DFT results

- Pt/Ir/Ru(0001) under −0.6% strain at 300 °C and 10000 Pa: RPBE lowest exchange energy with the second layer 0.77 eV, barrier of O + H 0.64 eV, barrier of OH + H 0.26 eV